[r2SCAN+rVV10] MgZnSe2 (space group P-4m2), interstitial Pd, an ordered alloy: d_min(Pd–Zn), q = +1 = 2.62 Å
[PBEsol ΔSCF on r2SCAN+rVV10 geometries] bare NiSi(010), in the setting Pnma, whose b is the shortest axis, N atom (bonded to 2 C and Zr, and to Si of the surface; one of 2 alike) of intact adsorbed Zr(NMe2)4, coverage 0.44 per nm² (remark: its lab check passed, but had no case like this; the thin slab distorts; the surface is metastable, as it has a lower form; partly dissociated, with a bond stretched by over 18%): N 1s binding energy (referenced to the Fermi level, calibrated to one measured line) = 399.15 eV